First-principles data

Task: estimate the rev-vdW-DF2 result for the band of the O-H stretch of weakly hydrogen-bonded OH bonded to Si (the lower in wavenumber of 2 such; one mode per cell) at the reacting site before the step Mg-O-H* + Hf(NMe2)4 → Mg-O-Hf(NMe2)3* + HNMe2 (earlier: MgCp2 binds at O-H and loses Cp as CpH, then H2O replaces the grafted group's Cp with OH, releasing CpH) on α-cristobalite SiO2(101) with 4.9 single silanols per nm² (1.6 nm² cell) (remark: other bonds also changed, which the equation doesn't show).
Answer: mean length of the stretching bonds 0.984 Å

Task: estimate the rev-vdW-DF2 result for the band of the O-H stretch of OH bonded to two Al (one mode per cell) at the reacting site after the step O-SiMe3* + Al2Me6 → O-Al2Me5* + SiMe4 (earlier: SiMe3(NMe2) binds at O-H and loses NMe2 as HNMe2) on α-Al2O3(0001) (hydroxylated, bridging OH: 15.3 nm⁻²) (slab model with a cell area of 1.4 nm²) (remark: the product may have lower forms).
Answer: mean length of the stretching bonds 0.968 Å